crystal; system; method; remark; ¹⁷⁷Hf Fermi contact hyperfine interaction [MHz]; dipolar ¹⁷⁷Hf hyperfine coupling constant T (A∥ = a_iso + 2T) [MHz]
monoclinic HfO2; substitutional F impurity at the O site next to a substitutional Ba impurity at the Hf site, charge 0, spin 1/2, on the O site with 3 Hf at a mean 2.08 Å, about C1 symmetry, nucleus: Hf with 8 O at 2.04 to 2.88 Å, 2.16 Å from the atom with the most spin; DD-PBE0 on HSE06 geometries; "this charge is never the stable one; the isotropic part lacks core polarization"; -9.58; -0.50